Compound	Space group	System	Method	Result
TiSiO4	Pnc2	-2% biaxial strain in the (001) plane	PBE	unit-cell parameter a 4.662 angstrom; cell length b 4.316 angstrom; c lattice constant 5.317 angstrom; crystallographic density Dx 4.345 g/cm³; average nearest-neighbor distance 1.771 angstrom; minimum first-shell coordination distance d_min of Si 1.716 angstrom
Au3CdSn	P3m1	+3.6% shear strain between [11-20] and [0001]	AM05	density of states N(E) averaged over approximately EF ± 0.2 eV 0.288 states/eV per atom